Cu₂ZnSnS₂Se₂ (space group #5) | SevenNet-l3i5 (machine-learned potential) | cell volume per atom 22.1 Å³/atom
AlGa₂N₃ (space group #44) | RPA@r2SCAN | formation energy per atom -0.95 eV per atom
HfTi2S5Se (space group P3m1) | DFT-LDA | formation energy per atom -1.48 eV per atom
In5GaP5Bi (space group Pmm2) | GFN1-xTB (tight binding) (remark: without LO-TO splitting) | highest-frequency Γ mode without LO–TO splitting 343 cm-1
ordered Sn₀.₅Ge₁.₅C (space group #156), +1.6% isotropic strain within the (0001) plane | DFT-LDA | calculated E_gap 0.00 eV
ordered Ba₀.₂₅Ca₀.₇₅Al₂ (space group #156) | OFR2 | cell volume per atom 22.0 Å³/atom
HfZrSnS₆ (space group #8), +1% isotropic strain within the (001) plane | vdW-DF3-opt1 | cell volume per atom 22.7 Å³/atom
SrCa2As2 (space group P-3m1) | r2SCAN meta-GGA | cell volume per atom 30.7 Å³/atom
MoNi₄ (space group #166) | HSE06 hybrid DFT (remark: doubtful: the cell isn't fully relaxed) | total magnetic moment per atom 0.68 μ_B/atom
Au3In (space group Pmmn) | WC+SOC | electronic DOS in a window of about ±0.2 eV centered on the Fermi energy 0.318 states/eV per atom
Ga₂Al₂NP₃ (space group #5) | DFT (PBEsol) | minimum optical phonon frequency ω_min at the Γ point (imaginary modes negative) 120.3 cm-1
Ca3TaN3 (space group Cmcm) | DFT (PBEsol) | formation energy per atom -1.16 eV per atom